gaseous WMe6, name: hexamethyltungsten by ωB97X-D3(BJ) → zero-point energy 5.950 eV
gaseous Zn(OH)(dmap)⁻, doublet, anion of: (1-dimethylamino-2-propoxo)(hydroxo)zinc by ωB97X-D3(BJ) (remark: the ion is at best metastable) → zero-point energy 5.011 eV